Compound & Symmetry & System & Functional & Remark & Result & experimental value \\
\hline
SnVS$_2$Se$_2$ & P$\bar{6}$m2 & - & PBEsol+DMFT & - & largest lasting moment of a d shell in the paramagnet 0.786 μB; largest instantaneous moment of a d shell 1.973 μB; mass enhancement of the quasiparticles 1.486 & - \\
L21 Ag2InPr & - & - & DFT (PBEsol) & not the ground state & elastic Debye temperature 195.5 K & - \\
FeCu$_{12}$In$_3$ & P4/mmm & - & MACE-MPA-0 (machine-learned potential) & - & bulk modulus 115 GPa & - \\
Sr2TeSeV4O16 & C2/m & at 4.5 GPa & SevenNet-0 (machine-learned potential) & - & volume 14.3 Å³/atom & - \\
CrMoAs2 & Pmc21 & - & DFT (r2SCAN) & - & longest distance from Cr to its first shell of neighbours 2.549 Å & - \\
AgTmTe2 & R-3m & - & HSEsol & - & largest spin moment on one atom 1.371 μB & - \\
Ti$_2$Co$_4$Al$_3$ & P$\bar{3}$m1 & - & DFT (PBEsol) & - & transverse speed of sound in a polycrystal 2.921 km/s; elastic Debye temperature 424.2 K & - \\
Cs$_2$AgRhF$_6$ & Fm$\bar{3}$m & - & DFT (PBEsol) & doubtful & hole mass (harmonic mean over directions) 7.146 m_e & - \\
Y$_6$NiGe$_2$ & P$\bar{6}$2m & - & DFT (PBEsol) & - & volume 24.0 Å³/atom & - \\
La$_4$PTe$_2$Se & P2/m & - & LAK & - & density of states within about 0.2 eV of the Fermi level 0.437 states/eV per atom & - \\
FePt$_2$Ni & P4/mmm & sheared by +2.25% between the [110] and [001] axes & DFT (r2SCAN) & - & density of states within about 0.2 eV of the Fermi level 0.574 states/eV per atom; mean Fermi velocity 4.407 10⁵ m/s; spin polarisation near the Fermi level -52.94 %; largest spin moment on one atom 3.496 μB; energy relative to the unstrained cell 2.686 meV/atom; shear stress 2.814 GPa & - \\
AgSbTe$_2$ & Cmmm & - & DFT (PBEsol) & - & bulk modulus 62 GPa & AgSbTe2 (Fm-3m): bulk modulus = 45 GPa \\